DFT results

We ran r2SCAN+U on PbNi3O4 [P4/nmm] and found that its shear modulus is 36 GPa and its Young's modulus is 93 GPa.